Computed values

| crystal | space group | theory | remark | formation energy [eV/atom] |
|---|---|---|---|---|
| PbSi5C4Ge2 | P3m1 | HSE06 hybrid DFT | - | 0.48 |
| cubic cesium calcium chloride | - | BEEF-vdW | - | -2.49 |
| Co2B (dicobalt boride) | C2/m | r2SCAN meta-GGA | - | -0.15 |
| BaLaCoO4 | I4mm | DFT (PBEsol) | - | -2.41 |
| Y6Pt3Al2Ga | C2 | DFT (PBEsol) | - | -0.86 |
| YRuP | P-62m | MS-PBEl | doubtful: it includes the strain energy of another functional's geometry | -1.09 |
| MgCd2Se3 | Cc | HSE06 hybrid DFT | - | -0.98 |
| LaNiRuSn2 | I-4m2 | r2SCAN meta-GGA | - | -0.41 |
| BaAl2Ge2 | I4/mmm | WC | - | -0.44 |
| LaAu5F8 | I-4m2 | HSE06 hybrid DFT | - | -1.57 |
| GaAl2As2Sb | I-4m2 | r2SCAN meta-GGA | - | -0.41 |
| V4Ir6AlIn | I4/mmm | r2SCAN meta-GGA | - | -0.53 |
| Y3SbS2 | Immm | DFT (PBEsol) | - | -1.78 |
| Ir4Sb4TeSe3 | R3 | PET-OMAD-S (machine-learned potential) | - | -0.44 |
| AsSBr | P-1 | DFT-LDA | - | -0.66 |
| HfTa2CN2 | I4mm | optB88-vdW | - | -1.24 |
| V2PdAsS4 | P-3m1 | DFT-LDA | doubtful: it includes the strain energy of another functional's geometry | -0.83 |
| Pb5Si3 | Pm | HSE06 hybrid DFT | - | 0.45 |
| CsLiTa2O6 | Pmm2 | DFT-LDA | doubtful: it includes the strain energy of another functional's geometry | -2.91 |
| ordered Sr0.75Ca1.25As | C2 | r2SCAN meta-GGA | - | -1.05 |
| ordered ScSb0.2P0.8 | Immm | PET-OMAD-S (machine-learned potential) | - | -1.40 |
| Cd2AsBr | I-42d | HSE06 hybrid DFT | - | -0.52 |
| BaSr2CaTe4 | P2/m | r2SCAN meta-GGA | - | -2.01 |
| Nb3CuN | Pm-3m | r2SCAN meta-GGA | - | -0.41 |